Computed values

monoclinic WNi (111̄) (P2₁/m, #11), spin-restricted | r²SCAN | electron work function 4.8 eV
Zr3O3N2 (Cmcm) | r²SCAN+rVV10 | formation energy per atom -2.9 eV/atom
tetragonal Sc₂ZrAg (001) (P4/mmm, #123) | r²SCAN | surface energy γ 1.2 J/m^2
triclinic Ag₂CuSbO₄ (P1, #1) | HSE | calculated band gap 0.5 eV
tetragonal Co₁₁AuGa₂₄ (I4/mmm, #139) | r²SCAN (remark: the magnetic order is undecided) | largest atom-resolved magnetic moment 0.37 μ_B | magnetisation μ0M 0.01 T | abs(P(EF)) 4 %
rhombohedral MgHgO₂ (011̄2) (R3̄m, #166) | r²SCAN+rVV10 | surface energy γ 0.6 J/m^2
rhombohedral LiSbO₃ (R3̄, #148) | HSE | calculated smallest direct gap 5.10 eV | calculated electronic band gap Eg with SOC included 4.90 eV
cubic BaPdSi (P2₁3, #198) | MS2 | magnetic moment per atom 0.0 Bohr magnetons per atom
Ca7MgV8O16 (C2/m) | HSE | density 4.44 g/cm^3 | decomposition energy (negative if stable) 24 meV atom⁻¹
tetragonal Ba₃GeO₅ (I4/mcm, #140), temperature: 300 | PET-OMAD, anharmonic (SCPH), static frequency at 300 K, on a structure that the potential relaxed and DFT didn't | lowest static optical phonon frequency at Γ (SCPH, ML potential, 300 K) 48 cm-1
orthorhombic Ti₄₀Ga₁₀PN₂₀ (Amm2, #38), spin-restricted | r²SCAN | volume 12 Å3/atom
monoclinic Ni₃Pd₄ (C2/m, #12) | r²SCAN | volume 13 Å3/atom